WC gives MoWSn<sub>2</sub>S<sub>8</sub> (space group P3m1) a computed band gap E<sub>g</sub> of 0.00 eV.